DFT results

Calculations on the reaction SiI2OC(CH3)(CHC(CH3)(O))* → acac* + SiI2* on Ni/Si-terminated NiSi(111) (acac: acetylacetonate) with rev-vdW-DF2 (remark: this method missed its lab check) yield an activation energy from the adsorbed reactant of 0.80 eV.

Calculations on the reaction [MoO3(OH)]⁻ + C6H6O ⇌ [MoO3(C6H5O)]⁻ + H2O in aqueous solution (ligand, in any protonation state: phenolate) with ωB97M-V/SMD//B3LYP-D4 with 12 explicit outer waters (remark: not checked against measurements, and ωB97M-V/SMD's mean absolute error on binding constants is 1.8 log units) yield a log_10 K (25 °C) of -0.8 and a standard Gibbs free energy change for the reaction at 25 °C of 4.6 kJ/mol.

With r2SCAN, we obtain for Cu migration by the vacancy mechanism in W (space group Im-3m) (path: the lowest for long-range travel, on W's site, paired with a vacancy of W) (remark: the same calculation in PBEsol missed its lab check) a migration volume ΔV_m = ∂E_m/∂P of 0.1 Å³, a lowest slope of migration energy vs. tensile biaxial strain in the (110) plane among hop orientations of -60 meV/%, a dE_m/dε for in-plane biaxial strain, (110) plane (ε > 0 in tension, max. over orientations) of 47 meV/%, a minimum strain derivative of the migration barrier over orientations, uniaxial stress along [100] (tensile strain positive) of -12 meV/% and a highest change in migration barrier per unit tensile strain over all orientations, uniaxial stress along [100] of 4 meV/%.

Calculations on the aqueous cleavage of the Si-O bond of Si(OH)2-O in the ring Si(OH)2O(Si(OH)2O) (a cluster model of strained SiO2) by water (+3 explicit H2O, pure H2O, associative) with ωB97M-V/SMD//B3LYP-D4 (remark: this method missed its lab check) yield a maximum Gibbs energy rise from the reactants or any minimum to a later transition state at 25 °C of 16.7 kJ/mol and a log10 of the per-bond transition state theory rate in s⁻¹ at 25 °C in pure H2O of 9.9.

Calculations on a C atom (in C4H4S; bonded to H, C and S, and to Mo of the surface) of reacted thiophene (rearranged) on bare Mo(110) (coverage 0.89 per nm²) with PBEsol ΔSCF on r2SCAN+rVV10 geometries (remark: not checked against measurements; other products may be lower) yield a core-level C 1s binding-energy shift (relative to C bonded to H, C and S in gaseous thiophene, after adding the adsorbate-free surface's work function) of -1.94 eV.

With r2SCAN + transition-state theory with a kT/h prefactor, we obtain for a regular Si-N bond near the interface of nitrided SiO2 on 4H-SiC(11-20) (0.8 Å into the 4H-SiC from interface 1, total charge 0, reaction: among the atoms of Si-N + HF, a step that breaks F-H and forms Si-F and N-H) (remark: one path at one site in one model; a more direct path may be much lower; not checked against measurements) a common logarithm of the forward rate coefficient in s⁻¹, with zero-point correction, at 125 °C of -5.4, a common logarithm of the forward rate coefficient in s⁻¹, with zero-point correction, at 400 °C of 2.3, a decadic logarithm of the ZPVE-corrected rate constant of the reverse reaction in s⁻¹ at 125 °C of 0.8 and a decadic logarithm of the ZPVE-corrected rate constant of the reverse reaction in s⁻¹ at 400 °C of 6.0.

Calculations on gaseous RuH(CO)4 (name: tetracarbonylhydridoruthenium) with B2GP-PLYP-D3(BJ)//ωB97X-D3(BJ) (remark: not checked against measurements) yield an ionisation energy (vertical) of 7.90 eV, an IP_ad of 7.02 eV, a vertical electron affinity of 2.23 eV, an adiabatic electron affinity of 2.86 eV and a VDE (anion) of 3.73 eV.

Calculations on Na on Ca's site in CaF2 (space group Fm-3m) (in its lowest form at each charge) with HSE06 (remark: the supercell may bias an open shell's anisotropy; not checked against measurements) yield a lower bound over defect orientations of the formation energy change per unit tensile biaxial strain in the (001) plane, charge +1, Fermi level at VBM of -73 meV/%, a (dE_f/dε_∥)_max over orientations, (001) biaxial strain, tension positive, q = +1, E_F = E_VBM of -6 meV/%, a dE_f/dε for uniaxial stress ∥ [110] (ε > 0 in tension, q = +1, E_F = E_VBM, min. over orientations) of -20 meV/% and a maximum strain derivative of the defect formation energy over orientations, uniaxial tension along [110], charge state +1, Fermi level at the VBM of 0 meV/%.

With r2SCAN on r2SCAN+rVV10 geometries, we obtain for the adsorbed product of the step MoO2Cl2 → MoO2Cl* + Cl* on bare wurtzite ZnO(10-10) (coverage 0.75 per nm²) (remark: the product may have lower forms) an E_vac(with adsorbate) − E_vac(without adsorbate) of 0.49 eV.

With r2SCAN, we obtain for the point defect P_O in m-HfO2 (3-fold Hf-coordinated O site, mean distance 2.08 Å, total magnetic moment 0 μB for q = +3 and 1 μB for q = +2, metastable configuration for q = +3) (remark: it has rearranged away from the named sites; one charge is never the lowest (negative U); such values missed their lab check) a reorganization energy in charge state +3, from the optimized geometry of charge state +2 of 1.84 eV and a reorganization energy in charge state +2, from the optimized geometry of charge state +3 of 1.49 eV.

Calculations on a C atom (in a molecule with no bond to the surface; bonded to 2 H, N and C) of intact adsorbed BuNH2 on SiO2 (amorphous, 4.1 surface OH per nm²) (surface concentration Γ = 0.69 nm⁻²) with HSE06 ΔSCF on r2SCAN+rVV10 geometries (remark: its lab check passed, but had no case like this; one small patch, and a learned potential made the glass; the surface is metastable, as it has a lower form) yield an E_B(C 1s) (adsorbate-free surface E_vac = 0, calibrated to one experimental line) of 291.40 eV.

With RPBE//rev-vdW-DF2, we obtain for ZnBr2 (space group No. 142) (remark: not checked against measurements) a ΔG_f(200 °C) from Zn(s) and Br2(g, 1 bar), harmonic approximation of -0.645 eV atom⁻¹, a ΔG_f(300 °C) from Zn(s) and Br2(g, 1 bar), harmonic approximation of -0.594 eV atom⁻¹ and a ΔG_f(400 °C) from Zn(s) and Br2(g, 1 bar), harmonic approximation of -0.544 eV atom⁻¹.